Relaxed structures from a DFT study of interstitial H in amorphous Sn-Zn oxide (Sn:Zn = 1:2)

They can include metastable forms and reference structures, such as a clean host or a free molecule. Learned potentials proposed many of the starting structures, and made any amorphous part.

A periodic cell (HO88Sn22Zn44, charge +1), relaxed in r2SCAN:
155
Lattice="12.3566 0 0 0 12.3566 0 0 0 12.3566" pbc="T T T"
O 8.352 0.674 0.078
Zn 10.686 5.884 0.227
Zn 6.428 1.038 0.465
O 0.89 1.514 0.539
Zn 2.858 1.694 0.459
O 2.179 7.618 0.48
O 4.87 2.282 0.616
O 4.465 9.08 0.62
Zn 6.399 9.561 0.621
Zn 11.528 2.493 0.653
O 5.783 11.583 0.696
O 7.285 4.404 0.793
O 4.297 5.515 0.918
Zn 11.271 9.187 0.94
Sn 7.695 6.434 1.022
O 2.719 11.923 1.081
O 11.66 7.237 1.205
O 8.131 8.508 1.181
Sn 0.5 11.98 1.205
O 0.807 4.397 1.26
O 9.71 2.702 1.521
Zn 1.113 6.319 1.575
O 0.425 10.062 1.854
O 11.025 0.192 2.041
Sn 9.053 0.843 2.011
O 9.473 5.859 1.978
Zn 2.099 9.01 1.989
O 7.147 1.576 2.324
O 2.836 2.014 2.578
Zn 7.263 3.524 2.553
Zn 6.376 11.702 2.631
Zn 4.81 2.266 2.709
O 6.647 6.389 2.695
O 10.416 9.122 2.743
Zn 4.85 5.585 2.798
O 8.378 11.431 2.754
Zn 10.205 4.007 2.911
O 6.391 9.706 2.865
Sn 1.491 3.462 2.959
Sn 8.387 9.36 3.024
O 12.012 2.602 3.147
O 2.644 5.108 3.084
Sn 10.752 7.088 3.121
O 1.214 7.634 3.13
Sn 2.981 12.084 3.136
O 1 12.317 3.212
O 4.865 0.361 3.294
O 3.101 10.045 3.429
O 5.515 3.84 3.588
O 11.505 5.304 3.572
Zn 4.826 8.99 3.59
Zn 11.998 9.864 3.945
O 8.507 3.948 4.046
O 4.327 7.156 3.955
Sn 11.676 0.805 4.056
Zn 7.783 5.815 4.147
O 8.852 7.462 4.109
O 9.568 1.248 4.15
Sn 2.434 6.657 4.332
O 11.04 11.384 4.849
O 1.493 3.307 5.032
O 11.311 7.977 4.983
O 8.532 9.889 5
Zn 9.047 11.766 5.002
Zn 12.044 4.573 5.236
Zn 4.999 0.525 5.29
O 3.044 12.09 5.254
O 4.144 2.253 5.64
Sn 8.755 2.565 5.606
O 1.128 5.914 5.617
O 4.81 9.381 5.625
O 6.572 11.788 5.602
Sn 5.47 3.826 5.664
O 6.605 5.557 5.704
O 0.828 9.921 5.669
Zn 2.165 1.511 5.817
O 6.795 2.139 5.801
O 10.574 3.409 5.84
Sn 2.858 10.076 5.834
O 0.235 0.964 5.91
O 3.868 5.168 5.865
Sn 9.498 8.295 5.937
O 2.597 8.007 5.972
Zn 4.521 7.363 6.105
Zn 6.591 9.919 6.154
Zn 0.545 7.853 6.252
Sn 2.183 4.433 6.66
Zn 11.957 11.08 6.685
O 8.91 0.587 6.758
O 9.206 6.443 6.82
O 7.609 8.449 6.934
Zn 11.929 2.371 7.02
O 8.396 3.668 7.347
O 0.199 4.23 7.304
Zn 10.042 4.731 7.277
Sn 7.177 6.548 7.337
O 10.342 9.53 7.298
Sn 6.949 0.319 7.361
Zn 4.336 2.227 7.725
O 2.456 2.643 7.661
O 4.978 0.466 7.844
O 5.581 3.699 7.803
O 2.937 10.548 7.805
O 5.273 7.061 7.862
O 12.269 7.106 7.907
O 7.072 10.843 8.256
Zn 10.2 0.311 8.351
O 10.696 2.131 8.418
O 2.335 5.406 8.443
O 11.913 11.649 8.544
Zn 8.729 9.837 8.553
Zn 11.132 8.332 8.737
Sn 7.257 3.496 8.992
Sn 0.347 5.477 8.973
Zn 3.804 6.466 8.997
Zn 3.474 12.117 8.964
O 7.216 1.392 9.127
O 10.644 5.047 9.147
O 7.547 5.65 9.099
Zn 3.264 9.48 9.271
Zn 2.23 2.75 9.607
O 9.342 8.237 9.553
H 8.017 1.226 9.654
O 9.536 11.393 9.714
Zn 9.332 6.297 9.827
Zn 6.142 10.601 9.94
O 0.491 3.608 9.995
O 2.418 0.893 10.067
Sn 10.792 3.126 10.124
O 0.005 9.031 10.099
O 8.761 3.222 10.348
O 3.146 7.963 10.283
O 4.311 10.845 10.334
Sn 11.422 10.757 10.335
Zn 6.363 5.919 10.576
O 6.153 3.838 10.653
O 4.365 5.763 10.728
Zn 0.682 0.909 10.826
O 0.569 6.123 10.869
Zn 1.233 7.919 11.076
O 11.228 1.467 11.153
O 7.377 9.973 11.239
O 2.846 3.35 11.464
Zn 8.849 8.617 11.475
Zn 8.687 11.424 11.53
O 0.415 11.444 11.613
Zn 1.149 4.428 11.732
O 9.001 6.585 11.73
Sn 4.664 4.046 11.949
O 10.794 4.099 11.945
O 10.252 10.049 11.923
O 6.259 7.15 12.018
Sn 4.117 7.292 12.143
Zn 8.733 3.475 12.272
Zn 4.073 10.964 12.317

A periodic cell (HO88Sn22Zn44, charge +1), relaxed in HSE06:
155
Lattice="12.3566 0 0 0 12.3566 0 0 0 12.3566" pbc="T T T"
O 8.364 0.656 0.102
Zn 10.659 5.883 0.251
Zn 6.434 1.036 0.471
O 0.88 1.504 0.529
Zn 2.846 1.716 0.47
O 2.188 7.613 0.471
O 4.875 2.297 0.609
Zn 11.499 2.46 0.621
O 4.474 9.065 0.595
Zn 6.402 9.553 0.626
O 5.785 11.583 0.699
O 7.304 4.41 0.798
O 4.301 5.506 0.905
Sn 7.686 6.432 1.034
Zn 11.267 9.192 0.961
O 2.712 11.917 1.089
O 11.642 7.235 1.228
O 8.12 8.499 1.207
Sn 0.506 11.987 1.207
O 0.821 4.405 1.261
O 9.712 2.694 1.53
Zn 1.099 6.331 1.573
O 0.419 10.082 1.853
O 11.034 0.218 2.042
Sn 9.053 0.843 2.023
O 9.459 5.87 1.991
Zn 2.078 9.012 1.984
O 7.153 1.566 2.328
O 2.824 2.038 2.558
Zn 7.261 3.518 2.555
Zn 6.378 11.705 2.627
Zn 4.792 2.265 2.706
O 6.645 6.365 2.697
Zn 4.844 5.572 2.798
O 10.402 9.117 2.754
O 8.387 11.43 2.75
Zn 10.2 4.003 2.926
O 6.395 9.71 2.884
Sn 1.492 3.472 2.952
Sn 8.383 9.37 3.032
O 2.64 5.108 3.095
Sn 10.725 7.091 3.128
O 1.222 7.634 3.127
Sn 2.977 12.059 3.133
O 12.023 2.62 3.179
O 1.011 12.348 3.2
O 4.844 0.357 3.286
O 3.103 10.041 3.416
O 5.515 3.827 3.595
O 11.481 5.322 3.585
Zn 4.824 8.987 3.6
Sn 11.682 0.818 4.038
O 4.318 7.149 3.96
Zn 11.964 9.85 3.988
O 8.505 3.937 4.054
O 8.845 7.468 4.115
O 9.579 1.252 4.159
Zn 7.78 5.812 4.155
Sn 2.43 6.661 4.32
O 11.066 11.413 4.848
O 1.507 3.31 5.024
O 11.297 7.989 4.981
O 8.544 9.892 4.995
Zn 9.082 11.763 5.027
Zn 12.056 4.561 5.224
O 3.038 12.075 5.243
Zn 4.995 0.514 5.282
O 4.162 2.247 5.635
Sn 8.755 2.564 5.61
O 1.145 5.909 5.605
O 4.793 9.381 5.629
O 6.557 11.789 5.628
Sn 5.479 3.817 5.663
O 6.61 5.535 5.716
O 0.847 9.945 5.682
Zn 2.18 1.524 5.805
O 6.806 2.144 5.805
O 10.565 3.413 5.846
Sn 2.862 10.07 5.841
O 0.239 0.959 5.91
O 3.879 5.145 5.869
Sn 9.478 8.293 5.939
O 2.586 8.01 5.951
Zn 4.503 7.35 6.1
Zn 0.54 7.845 6.249
Zn 6.574 9.923 6.169
Sn 2.189 4.436 6.649
Zn 12.099 11.237 6.662
O 8.902 0.589 6.765
O 9.182 6.446 6.813
O 7.581 8.43 6.902
Zn 11.924 2.385 7.017
O 0.212 4.234 7.29
Zn 10.021 4.737 7.277
Sn 7.164 6.544 7.331
O 10.298 9.496 7.306
Sn 6.953 0.319 7.367
O 8.399 3.649 7.355
O 2.473 2.658 7.645
Zn 4.351 2.233 7.711
O 5.598 3.697 7.796
O 2.945 10.542 7.799
O 4.997 0.478 7.862
O 5.268 7.048 7.85
O 12.268 7.092 7.904
O 7.084 10.851 8.264
Zn 10.2 0.311 8.373
O 10.71 2.126 8.427
O 2.328 5.407 8.425
Zn 8.738 9.831 8.559
O 11.913 11.648 8.553
Zn 11.13 8.331 8.719
Sn 7.254 3.502 8.988
Sn 0.348 5.469 8.958
Zn 3.801 6.453 9.001
Zn 3.484 12.12 8.963
O 7.225 1.406 9.119
O 10.647 5.046 9.142
O 7.535 5.65 9.087
Zn 3.285 9.491 9.283
Zn 2.212 2.751 9.59
O 9.343 8.223 9.562
H 8.017 1.256 9.655
O 9.559 11.38 9.731
Zn 9.32 6.288 9.832
O 2.391 0.897 10.03
O 0.48 3.611 9.982
Zn 6.158 10.61 9.951
Sn 10.786 3.14 10.114
O 0.01 9.031 10.084
O 8.758 3.23 10.337
O 3.164 7.96 10.281
Sn 11.427 10.736 10.33
O 4.321 10.853 10.333
O 6.142 3.837 10.648
Zn 6.371 5.905 10.589
O 4.368 5.763 10.733
Zn 0.667 0.897 10.818
O 0.582 6.114 10.841
Zn 1.251 7.902 11.046
O 11.219 1.492 11.142
O 7.385 9.975 11.25
O 2.848 3.349 11.456
Zn 8.845 8.608 11.474
Zn 8.715 11.409 11.55
O 0.378 11.452 11.621
Zn 1.142 4.426 11.724
O 8.983 6.577 11.741
Sn 4.654 4.044 11.938
O 10.787 4.104 11.937
O 10.263 10.025 11.916
O 6.256 7.133 12.032
Sn 4.118 7.281 12.141
Zn 8.745 3.486 12.271
Zn 4.08 10.957 12.323

A periodic cell (HO88Sn22Zn44, charge +1), relaxed in r2SCAN:
155
Lattice="12.3566 0 0 0 12.3566 0 0 0 12.3566" pbc="T T T"
Zn 10.715 5.931 0.227
Zn 6.223 1.135 0.486
O 0.849 1.505 0.508
Zn 2.795 1.725 0.458
O 2.186 7.612 0.485
O 5.863 11.648 0.541
O 4.473 9.114 0.579
Zn 6.409 9.472 0.606
O 4.756 2.376 0.681
Zn 11.619 2.659 0.746
O 7.288 4.434 0.83
O 4.267 5.543 0.908
Zn 11.3 9.181 0.939
Sn 7.71 6.444 1.043
O 2.747 11.96 1.07
O 11.708 7.23 1.226
O 8.166 8.5 1.173
Sn 0.513 11.977 1.214
O 0.754 4.334 1.251
O 9.758 2.72 1.526
Zn 1.162 6.29 1.609
O 0.451 10.06 1.831
Sn 9.149 0.844 2.049
O 9.501 5.872 1.986
Zn 2.099 9.001 2.005
O 11.068 0.145 2.113
O 7.245 1.586 2.085
Zn 6.383 11.709 2.521
O 2.764 2.017 2.604
Zn 7.245 3.503 2.561
O 8.359 11.419 2.567
O 6.661 6.454 2.711
O 10.445 9.134 2.742
Zn 4.666 2.361 2.795
Zn 4.881 5.646 2.761
O 6.392 9.723 2.792
Zn 10.186 4.03 2.943
Sn 1.442 3.482 3.001
O 2.549 5.159 3.026
Sn 8.41 9.392 2.999
Sn 10.786 7.095 3.132
Sn 3.011 12.092 3.136
O 4.908 0.409 3.235
O 11.996 2.577 3.163
O 1.207 7.655 3.164
O 1.026 12.294 3.224
O 3.129 10.055 3.402
O 5.503 3.895 3.551
O 11.523 5.296 3.595
Zn 4.851 9.009 3.585
O 4.315 7.177 3.923
O 8.497 3.949 4.037
Zn 11.992 9.859 3.982
Sn 11.704 0.781 4.087
O 8.869 7.478 4.093
O 9.552 1.211 4.155
Zn 7.795 5.83 4.152
Sn 2.437 6.664 4.353
O 11.048 11.385 4.903
O 1.486 3.318 5.044
O 11.317 7.984 4.992
O 8.54 9.918 4.966
Zn 9.068 11.772 5.15
O 3.094 12.098 5.233
Zn 5.084 0.583 5.269
Zn 12.022 4.601 5.292
O 6.759 2.201 5.646
O 4.136 2.283 5.576
Sn 8.73 2.552 5.62
O 1.13 5.925 5.639
O 4.822 9.401 5.608
Sn 5.473 3.86 5.651
O 6.577 5.606 5.681
O 0.835 9.94 5.683
O 6.61 11.825 5.682
Zn 2.201 1.514 5.82
O 10.563 3.388 5.844
O 3.843 5.193 5.814
Sn 2.868 10.095 5.831
O 0.271 0.962 5.929
Sn 9.485 8.296 5.921
O 2.614 8.024 5.974
Zn 4.546 7.385 6.085
Zn 6.574 9.949 6.211
Zn 0.558 7.877 6.263
Sn 2.192 4.432 6.664
Zn 11.987 11.116 6.731
O 8.892 0.615 6.772
O 9.193 6.43 6.791
O 7.602 8.436 6.901
Zn 11.91 2.347 7.039
O 8.356 3.67 7.333
O 0.21 4.207 7.306
Zn 10 4.714 7.275
Sn 7.173 6.53 7.346
O 10.323 9.508 7.3
Sn 6.917 0.307 7.492
Zn 4.377 2.225 7.708
O 2.486 2.642 7.651
O 4.876 0.421 7.785
O 5.568 3.723 7.776
O 5.269 7.079 7.848
O 2.88 10.549 7.8
O 12.274 7.093 7.894
O 7.025 10.773 8.269
O 10.687 2.136 8.448
O 2.338 5.398 8.449
Zn 10.07 0.352 8.455
Zn 8.699 9.777 8.539
O 11.869 11.696 8.57
Zn 11.103 8.28 8.725
Sn 7.245 3.361 9.009
Sn 0.345 5.467 8.96
Zn 3.809 6.476 8.975
Zn 3.404 12.139 8.95
O 7.235 1.378 9.093
O 10.649 5.054 9.121
O 7.514 5.608 9.09
Zn 3.218 9.491 9.267
O 9.319 8.164 9.524
Zn 2.189 2.722 9.582
O 9.517 11.297 9.705
Zn 9.28 6.216 9.828
Zn 6.093 10.58 9.95
O 0.458 3.588 9.999
O 0.039 9.008 10.041
O 2.309 0.874 10.065
Sn 10.752 3.163 10.132
O 3.141 7.97 10.278
Sn 11.414 10.699 10.303
O 4.268 10.863 10.318
O 8.754 3.386 10.396
Zn 6.38 5.87 10.594
O 6.115 3.797 10.676
O 4.367 5.783 10.71
Zn 0.563 0.908 10.825
O 0.563 6.121 10.857
Zn 1.234 7.911 11.078
O 11.089 1.493 11.203
O 7.339 9.879 11.218
O 2.803 3.36 11.433
Zn 8.864 8.545 11.443
Zn 8.628 11.268 11.489
O 0.331 11.454 11.623
Zn 1.132 4.443 11.716
O 8.998 6.544 11.736
H 9.712 0.947 11.857
Sn 4.603 4.08 11.92
O 10.822 4.149 11.95
O 10.266 9.936 11.884
O 6.261 7.136 12.028
Sn 4.116 7.313 12.121
O 8.894 0.578 12.337
Zn 8.784 3.611 12.318
Zn 4.08 10.99 12.289

A periodic cell (HO88Sn22Zn44, charge +1), relaxed in HSE06:
155
Lattice="12.3566 0 0 0 12.3566 0 0 0 12.3566" pbc="T T T"
Zn 10.69 5.933 0.251
Zn 6.222 1.148 0.484
O 0.848 1.5 0.502
Zn 2.791 1.741 0.472
O 2.195 7.595 0.478
O 5.86 11.661 0.536
O 4.48 9.098 0.561
Zn 6.415 9.447 0.616
O 4.758 2.391 0.674
Zn 11.603 2.649 0.706
O 7.306 4.438 0.836
O 4.274 5.533 0.9
Zn 11.303 9.185 0.956
Sn 7.707 6.439 1.057
O 2.749 11.966 1.075
O 0.742 4.322 1.243
O 11.692 7.226 1.249
O 8.17 8.486 1.201
Sn 0.52 11.987 1.204
O 9.766 2.715 1.532
Zn 1.147 6.293 1.613
O 0.469 10.08 1.764
O 9.49 5.88 2
Zn 2.08 9.004 1.995
O 11.08 0.164 2.115
Sn 9.156 0.846 2.057
O 7.257 1.577 2.081
O 8.371 11.416 2.546
Zn 6.388 11.707 2.5
O 2.752 2.042 2.591
Zn 7.247 3.496 2.564
O 6.665 6.436 2.717
Zn 4.651 2.356 2.797
Zn 4.884 5.639 2.761
O 10.449 9.134 2.761
O 6.401 9.722 2.801
Sn 1.434 3.487 2.989
Zn 10.185 4.026 2.954
O 2.506 5.175 3.016
Sn 8.415 9.404 3.004
Sn 10.766 7.099 3.14
Sn 3.009 12.067 3.131
O 4.891 0.399 3.229
O 12 2.591 3.202
O 1.197 7.673 3.165
O 1.036 12.313 3.208
O 3.133 10.05 3.388
O 5.5 3.885 3.553
O 11.503 5.316 3.607
Zn 4.852 9.007 3.591
O 4.296 7.169 3.917
O 8.498 3.94 4.044
Sn 11.713 0.786 4.068
O 8.869 7.484 4.095
Zn 11.93 9.827 4.079
O 9.562 1.21 4.161
Zn 7.797 5.827 4.163
Sn 2.42 6.678 4.333
O 11.072 11.418 4.919
O 1.501 3.326 5.031
O 11.3 7.989 5.003
O 8.562 9.922 4.957
Zn 9.1 11.768 5.183
O 3.09 12.081 5.221
Zn 5.09 0.573 5.259
Zn 12.035 4.586 5.279
O 6.768 2.208 5.633
O 4.154 2.276 5.566
Sn 8.729 2.547 5.622
Sn 5.482 3.85 5.646
O 1.147 5.923 5.627
O 4.804 9.394 5.609
O 6.58 5.585 5.691
O 0.853 9.965 5.707
O 6.6 11.82 5.716
Zn 2.219 1.532 5.801
O 3.854 5.172 5.811
Sn 2.875 10.09 5.836
O 0.28 0.961 5.928
O 10.552 3.389 5.852
O 2.6 8.029 5.949
Sn 9.455 8.289 5.926
Zn 4.521 7.36 6.074
Zn 6.543 9.951 6.244
Zn 0.557 7.867 6.271
Sn 2.199 4.439 6.649
Zn 12.142 11.284 6.716
O 8.88 0.618 6.784
O 9.159 6.429 6.784
O 7.565 8.417 6.868
Zn 11.905 2.364 7.036
O 8.358 3.64 7.341
O 0.223 4.212 7.289
Zn 9.973 4.718 7.274
Sn 7.151 6.527 7.342
O 10.267 9.465 7.313
Sn 6.916 0.3 7.51
O 2.501 2.662 7.631
Zn 4.386 2.228 7.689
O 4.888 0.429 7.799
O 5.585 3.715 7.764
O 5.255 7.066 7.835
O 2.892 10.541 7.795
O 12.272 7.081 7.897
O 7.029 10.775 8.291
O 2.33 5.401 8.429
Zn 10.074 0.347 8.464
O 10.709 2.124 8.464
Zn 8.703 9.769 8.557
O 11.873 11.699 8.579
Zn 11.093 8.274 8.713
Sn 0.344 5.457 8.944
Sn 7.239 3.361 9.005
Zn 3.804 6.464 8.984
Zn 3.411 12.141 8.951
O 7.223 1.387 9.091
O 10.651 5.052 9.11
O 7.497 5.609 9.078
Zn 3.243 9.501 9.278
O 9.312 8.143 9.536
Zn 2.179 2.732 9.563
O 9.542 11.286 9.719
Zn 9.264 6.201 9.832
O 2.285 0.885 10.024
O 0.447 3.591 9.985
O 0.039 9.007 10.031
Zn 6.111 10.594 9.985
Sn 10.743 3.179 10.122
O 3.158 7.969 10.28
Sn 11.424 10.684 10.295
O 4.275 10.871 10.321
O 8.749 3.402 10.381
Zn 6.39 5.857 10.612
O 6.104 3.795 10.673
O 4.374 5.786 10.719
Zn 0.549 0.915 10.811
O 0.578 6.111 10.826
Zn 1.251 7.893 11.051
O 11.081 1.537 11.214
O 7.353 9.886 11.245
O 2.806 3.365 11.424
Zn 8.864 8.533 11.446
Zn 8.68 11.248 11.518
O 0.291 11.483 11.613
Zn 1.127 4.442 11.704
O 8.978 6.534 11.747
H 9.721 0.955 11.873
Sn 4.594 4.08 11.912
O 10.809 4.166 11.934
O 10.28 9.911 11.874
O 6.258 7.124 12.048
Sn 4.117 7.302 12.123
Zn 8.795 3.618 12.314
Zn 4.089 10.985 12.3
O 8.919 0.572 12.352

A periodic cell (HO88Sn22Zn44, charge +1), relaxed in r2SCAN:
155
Lattice="12.3566 0 0 0 12.3566 0 0 0 12.3566" pbc="T T T"
O 8.231 0.92 0.049
Zn 10.75 5.735 0.299
O 2.206 7.698 0.447
O 0.892 1.506 0.524
Zn 2.837 1.744 0.487
O 4.526 9.078 0.534
Zn 6.285 1.044 0.559
Zn 6.407 9.638 0.608
O 4.809 2.323 0.698
Zn 11.473 2.342 0.69
O 5.701 11.603 0.747
O 7.184 4.296 0.829
O 4.303 5.562 0.907
Zn 11.325 9.172 0.905
Sn 7.656 6.336 0.98
O 8.201 8.418 1.04
O 2.713 11.911 1.109
O 11.651 7.213 1.175
Sn 0.529 11.961 1.198
O 0.989 4.492 1.33
O 9.666 2.698 1.484
Zn 1.152 6.392 1.507
O 9.463 5.849 1.913
O 0.437 10.053 1.875
O 11.037 0.251 1.99
Zn 2.126 9.032 1.999
Sn 9.04 0.833 2.052
O 7.139 1.527 2.388
O 8.357 11.364 2.515
O 2.81 1.984 2.631
Zn 7.235 3.481 2.616
O 6.649 6.385 2.668
O 10.431 9.107 2.696
Zn 6.371 11.687 2.662
Zn 4.752 2.277 2.825
Zn 4.845 5.578 2.808
O 6.425 9.648 2.782
Zn 10.195 3.985 2.882
Sn 8.42 9.342 2.947
Sn 1.524 3.496 2.995
O 12.023 2.621 3.12
Sn 10.75 7.084 3.099
O 1.267 7.606 3.099
O 2.808 5.035 3.223
Sn 2.98 12.094 3.159
O 0.988 12.308 3.215
O 4.872 0.349 3.35
O 3.132 10.049 3.431
O 5.525 3.843 3.62
O 11.461 5.3 3.571
Zn 4.868 9.008 3.617
Sn 11.686 0.834 4.042
O 8.53 3.94 4.038
O 4.369 7.178 3.988
Zn 11.983 9.871 3.973
O 9.559 1.209 4.128
Zn 7.782 5.801 4.117
O 8.863 7.441 4.072
Sn 2.473 6.655 4.335
O 11.075 11.416 4.848
O 8.588 9.898 4.916
O 11.315 8.005 4.96
O 1.466 3.301 5.051
Zn 9.11 11.742 5.139
Zn 12.026 4.588 5.238
O 3.028 12.093 5.271
Zn 5.011 0.501 5.363
O 4.148 2.254 5.632
Sn 8.759 2.556 5.613
O 1.127 5.926 5.591
O 4.814 9.417 5.636
Sn 5.476 3.826 5.696
O 6.618 5.549 5.673
O 0.829 9.953 5.692
O 6.622 11.806 5.671
Zn 2.196 1.531 5.843
O 6.799 2.157 5.779
O 10.593 3.364 5.822
Sn 2.857 10.079 5.836
O 0.246 0.961 5.939
O 3.887 5.181 5.916
Sn 9.482 8.294 5.913
O 2.598 8.015 5.968
Zn 4.537 7.38 6.109
Zn 0.542 7.859 6.251
Zn 6.559 9.958 6.272
O 8.954 0.61 6.736
Sn 2.179 4.447 6.654
Zn 12.136 11.308 6.673
O 9.242 6.454 6.87
O 7.584 8.411 6.854
Zn 11.935 2.382 7.061
O 8.404 3.693 7.333
O 0.182 4.263 7.282
Zn 10.073 4.696 7.297
Sn 7.18 6.505 7.312
O 10.253 9.483 7.341
Sn 6.971 0.376 7.438
O 2.475 2.666 7.658
O 4.937 0.447 7.798
Zn 4.365 2.242 7.755
O 5.611 3.706 7.822
O 2.897 10.555 7.804
O 5.292 7.065 7.858
O 12.258 7.134 7.914
O 7.05 10.813 8.251
Zn 10.125 0.41 8.409
O 10.661 2.222 8.444
O 2.329 5.429 8.423
O 11.89 11.737 8.548
Zn 8.72 9.848 8.572
Zn 11.165 8.417 8.736
Zn 3.444 12.136 8.936
Sn 7.317 3.366 9.01
Sn 0.355 5.495 8.973
Zn 3.81 6.465 8.966
O 7.374 1.375 9.089
O 7.576 5.629 9.065
O 10.668 5.075 9.169
Zn 3.239 9.493 9.268
Zn 2.28 2.79 9.616
Zn 9.361 6.421 9.626
O 9.336 8.315 9.74
O 9.546 11.394 9.694
O 0.517 3.593 9.919
Zn 6.091 10.667 9.92
O 2.424 0.923 10.045
O 0.027 9.096 10.081
Sn 10.827 3.147 10.185
O 3.166 7.955 10.249
O 4.268 10.864 10.33
Sn 11.449 10.833 10.352
O 8.82 3.473 10.484
Zn 6.339 5.859 10.477
O 6.164 3.775 10.669
O 4.369 5.744 10.699
Zn 0.701 0.932 10.819
O 0.602 6.14 10.859
Zn 1.243 7.94 11.039
O 11.19 1.391 11.121
H 8.843 5.046 11.321
O 7.364 10.223 11.271
Zn 8.541 11.823 11.267
O 2.836 3.367 11.481
Zn 8.857 8.946 11.537
O 8.977 5.992 11.595
O 0.509 11.451 11.6
Zn 1.017 4.374 11.755
O 6.321 7.083 11.942
O 11.233 4.039 11.99
Sn 4.663 4.056 11.964
O 10.347 10.168 11.966
Sn 4.14 7.294 12.098
Zn 8.34 2.974 12.287
Zn 4.027 10.962 12.305

A periodic cell (HO88Sn22Zn44, charge +1), relaxed in HSE06:
155
Lattice="12.3566 0 0 0 12.3566 0 0 0 12.3566" pbc="T T T"
O 8.267 0.9 0.079
Zn 10.733 5.737 0.312
O 2.219 7.681 0.446
O 0.885 1.5 0.517
Zn 2.833 1.758 0.496
O 4.535 9.062 0.506
Zn 6.306 1.041 0.557
Zn 11.461 2.339 0.648
Zn 6.409 9.621 0.624
O 4.823 2.33 0.679
O 5.712 11.602 0.747
O 7.231 4.287 0.829
O 4.319 5.543 0.891
Zn 11.301 9.197 0.922
Sn 7.652 6.32 0.997
O 8.2 8.4 1.066
O 2.708 11.908 1.111
O 11.63 7.224 1.185
Sn 0.531 11.975 1.201
O 0.978 4.49 1.328
O 9.687 2.688 1.502
Zn 1.132 6.397 1.51
O 9.456 5.857 1.92
O 0.428 10.076 1.857
O 11.046 0.26 2.005
Zn 2.099 9.034 1.991
Sn 9.049 0.837 2.075
O 7.148 1.516 2.393
O 8.37 11.363 2.506
O 2.804 2.007 2.607
Zn 7.235 3.475 2.617
O 6.648 6.348 2.672
O 10.421 9.104 2.708
Zn 6.378 11.692 2.655
Zn 4.745 2.268 2.817
Zn 4.836 5.564 2.808
O 6.433 9.648 2.795
Zn 10.199 3.977 2.907
Sn 1.528 3.503 2.984
Sn 8.42 9.351 2.956
Sn 10.726 7.088 3.098
O 1.261 7.613 3.097
O 12.037 2.634 3.157
O 2.787 5.055 3.205
Sn 2.979 12.068 3.153
O 1.002 12.332 3.204
O 4.853 0.339 3.342
O 3.13 10.043 3.409
O 5.523 3.828 3.623
O 11.446 5.322 3.577
Zn 4.865 9.014 3.63
Sn 11.699 0.842 4.035
O 8.528 3.928 4.048
O 4.357 7.177 3.983
Zn 11.951 9.86 4.01
O 9.576 1.217 4.138
Zn 7.783 5.797 4.13
O 8.856 7.448 4.071
Sn 2.465 6.667 4.316
O 8.62 9.904 4.906
O 11.097 11.44 4.854
O 1.491 3.319 5.036
O 11.293 8.009 4.961
Zn 12.046 4.576 5.219
Zn 9.137 11.744 5.16
O 3.021 12.074 5.258
Zn 4.999 0.482 5.36
O 4.165 2.247 5.622
Sn 8.763 2.557 5.623
O 1.145 5.927 5.576
O 4.789 9.425 5.64
Sn 5.485 3.817 5.69
O 6.624 5.529 5.686
O 0.836 9.962 5.706
O 6.613 11.803 5.69
Zn 2.207 1.548 5.827
O 6.812 2.162 5.785
O 10.583 3.383 5.826
O 0.255 0.982 5.926
O 3.898 5.163 5.905
O 2.587 8.02 5.943
Sn 9.459 8.295 5.911
Sn 2.85 10.075 5.851
Zn 4.516 7.367 6.098
Zn 0.535 7.844 6.242
Zn 6.517 9.968 6.323
Sn 2.19 4.457 6.641
O 8.949 0.617 6.744
Zn 12.18 11.351 6.674
O 7.554 8.401 6.814
O 9.214 6.466 6.864
Zn 11.932 2.403 7.052
O 8.411 3.676 7.343
O 0.2 4.273 7.264
Zn 10.052 4.712 7.288
Sn 7.161 6.512 7.305
O 10.222 9.455 7.346
Sn 6.971 0.387 7.432
O 2.495 2.688 7.64
Zn 4.378 2.246 7.735
O 4.942 0.45 7.791
O 5.623 3.705 7.808
O 5.281 7.065 7.843
O 2.906 10.542 7.807
O 12.265 7.132 7.916
O 7.058 10.827 8.258
Zn 10.12 0.418 8.438
O 10.68 2.219 8.449
O 2.325 5.443 8.399
Zn 8.73 9.861 8.594
O 11.881 11.72 8.558
Zn 11.155 8.402 8.732
Zn 3.452 12.14 8.931
Sn 7.311 3.371 9.003
Sn 0.36 5.491 8.953
O 7.557 5.636 9.048
Zn 3.806 6.462 8.973
O 7.347 1.394 9.068
O 10.675 5.081 9.152
Zn 3.288 9.508 9.288
Zn 2.259 2.787 9.596
Zn 9.338 6.401 9.626
O 9.332 8.299 9.744
O 9.558 11.394 9.718
O 0.508 3.602 9.903
Zn 6.127 10.705 9.948
O 2.391 0.923 10.006
O 12.347 9.079 10.11
Sn 10.822 3.17 10.168
O 3.181 7.959 10.256
Sn 11.443 10.816 10.347
O 4.291 10.887 10.33
O 8.816 3.479 10.47
Zn 6.347 5.846 10.493
O 6.151 3.781 10.658
O 4.371 5.748 10.704
Zn 0.684 0.925 10.812
O 0.619 6.132 10.828
Zn 1.261 7.923 11.021
O 11.181 1.431 11.112
H 8.834 5.051 11.335
O 7.374 10.203 11.295
Zn 8.642 11.731 11.391
O 2.837 3.362 11.472
Zn 8.842 8.9 11.543
O 8.969 5.993 11.6
O 0.459 11.463 11.609
Zn 1.012 4.38 11.744
Sn 4.651 4.048 11.945
O 11.222 4.055 11.971
O 6.326 7.059 11.965
O 10.309 10.184 11.966
Sn 4.142 7.278 12.1
Zn 8.385 2.961 12.288
Zn 4.042 10.957 12.312
